Computed values

## La4AuPTe2 (P2/m)
r2SCAN+rVV10 results
real part of the dielectric constant at a wavelength of 633 nm: 3.2
ε2 at 633 nm: 4.6

## La2NiGa3 (Fmmm)
r2SCAN results
ε2^inter(0.5 eV): 78
ε2^inter(0.75 eV): 51
ε2^inter(1 eV): 31
ε2^inter(1.25 eV): 22
ε2^inter(1.5 eV): 13
ε2^inter(2 eV): 11

## LiCeO2 (P21/c)
HSE06 results
maximum absolute local magnetic moment on Ce (atomic-sphere integration): 0.93 μ_B

## Zr2SbAs (R3m)
r2SCAN results
ε2^inter(0.5 eV): 55
ε2^inter(0.75 eV): 50
ε2^inter(1 eV): 34
ε2^inter(1.25 eV): 27
ε2^inter(1.5 eV): 24
ε2^inter(2 eV): 21

## Ca2Pt4AuGe3 (P-4m2)
r2SCAN results
bulk resistivity times mean free path along the axis where the product is largest: 28.8 ×10⁻¹⁶ Ω m²

## YAgIn intermetallic (#187)
r2SCAN results
Fermi-level density of states: 0.64 per eV per atom

## YRhAl intermetallic (#62)
r2SCAN results
average Bader volume per Y atom: 15.3 Å^3
average Bader volume per Rh atom: 30.9 Å^3
average Bader volume per Al atom: 11.0 Å^3

## Sr2MgAu2Zn (Ibam)
r2SCAN results
stiffness coefficient c44: 22.3 GPa
stiffness coefficient c55: 16.8 GPa
stiffness coefficient c66: 22.2 GPa

## strontium rhodium vanadium oxide (SrRhV2O8) (#164)
r2SCAN results
mean atomic spin moment of rhodium including its induced spin density: 1 μ_B

## potassium thallium cadmium selenide (KTlCdSe2) (#12)
r2SCAN+rVV10 shifted to the HSE06 gap results
refractive index at 589 nm for light polarized at 11° to a: 2.61
b-axis refractive index at 589 nm: 2.66
refractive index at 23° from [001] at a wavelength of 589 nm: 2.83

## FeSi4P4 (P1)
r2SCAN shifted to the HSE06 gap results
refractive index at 23° from [001] at a wavelength of 589 nm: 4.02
principal refractive index at 589 nm approximately along b*: 4.10
refractive index at 589 nm for light polarized at 45° to a: 4.26

## Ca2PdAl3 (R-3m)
r2SCAN results
plasma energy: 5.02 eV
Fermi-surface rms average of vF: 6.66 ×10⁵ m/s
ρ0 × λ: 13.8 ×10⁻¹⁶ Ω m²
plasma frequency along the direction where it is lowest: 4.64 eV
maximum plasma frequency: 5.20 eV
electrical resistivity times electron mean free path (ρ·λ) for transport along the best axis: 13.3 ×10⁻¹⁶ Ω m²